Computed values

- KTlZn₂P₂ [#164]: HSE06 formation energy -0.31 eV per atom
- NiPtO4 [P-3m1], -2% uniaxial strain along [0001]: r²SCAN+SOC mean electron effective mass 1.24 electron masses